DFT results

r2SCAN on HSE06 geometries run on anatase titanium(IV) oxide, Ni_{Ti}, charge -1, spin 1/2, about D2d symmetry, nucleus: Ni with 6 O at 1.85 to 1.99 Å, part of the defect and with the most spin (remark: transition-metal guests' couplings missed their lab check; much of the isotropic part may be the PAW potential's error; the orbital term is left out, and may be large) finished: isotropic ⁶¹Ni hyperfine interaction = 66.0 MHz
hybrid DFT (HSE06) run on rutile SnO2 [P42/mnm], Ni on Sn's site, charge +1, spin 1/2, about C2v symmetry, nucleus: Ni with 6 O at 1.85 to 1.93 Å, part of the defect, 1.93 Å from the atom with the most spin (remark: transition-metal guests' couplings missed their lab check) finished: isotropic ⁶¹Ni hyperfine interaction = 14.7 MHz, axial nickel-61 hyperfine coupling constant b (convention A∥ = a + 2b) = 1.65 MHz
DD-PBE0 on HSE06 geometries run on aluminium nitride, Ni_{Al}, charge 0, spin 3/2, about C3v symmetry, nucleus: Ni with 4 N at 1.93 to 1.95 Å, part of the defect and with the most spin (remark: transition-metal guests' couplings missed their lab check; much of the isotropic part may be the PAW potential's error; the orbital term is left out, and may be large) finished: isotropic ⁶¹Ni hyperfine interaction = 59.1 MHz